Computed values

Formula & Symmetry & Method & Real part ε$_{1}$ of the complex permittivity for 633 nm light & Imaginary permittivity ε″ at 633 nm \\
\hline
AgNiSc$_{2}$ & Fm$\bar{3}$m & r²SCAN & 2.1 & 9.5 \\